Formula; Space group; System; Functional; Surface energy [J/m2]; experimental value
rhombohedral KAuF6(11-20) surface; R-3m, no. 166; outermost layer 2 F, subsurface KAuF2; DFT-r2SCAN; 0.11; -
orthorhombic WMnB(001) surface; Pnma, no. 62; outermost layer Mn, subsurface B; DFT-r2SCAN; 3.02; -
rhombohedral Ni3Pb2S2(0001) surface; R-3m, no. 166; outermost layer half a layer of Pb, subsurface S; DFT-r2SCAN; 0.42; -
monoclinic K2RuCl6(11-1) surface; C2/m, no. 12; outermost layer KCl2, subsurface Cl; r2SCAN+rVV10; 0.18; -
monoclinic AgCuZrTe3(100) surface; C2/m, no. 12; outermost layer Cu, subsurface Te; r2SCAN+rVV10; 0.37; -
PrCuPb; P63/mmc; (10-10) surface, ending in half a plane of Pr over CuPb; DFT-r2SCAN; 1.19; -
MAX-phase Ti2GaC(10-10) surface; -; outermost layer Ti2Ga, subsurface 2 C; DFT-r2SCAN; 2.63; -
EuBi2O4Br; P4/mmm; (001) surface, ending in half a plane of Br over Bi; DFT-r2SCAN; 0.36; -
cubic diamond (C); -; (110)-oriented surface, outermost layer C, subsurface C; DFT-r2SCAN; 5.63; C (diamond, Fd-3m): surface energy = 5 J/m² (freshly cleaved, rounded value)
wollastonite-type CaGeO3(01-1) surface; -; outermost layer O, subsurface O and O; DFT-r2SCAN; 1.01; -
orthorhombic ScPtGe(001) surface; Pnma, no. 62; outermost layer Sc, subsurface PtGe; DFT-r2SCAN; 1.81; -
rhombohedral BaGe7P12(02-21) surface; R-3, no. 148; outermost layer half a layer of Ge, subsurface P; DFT-r2SCAN; 0.73; -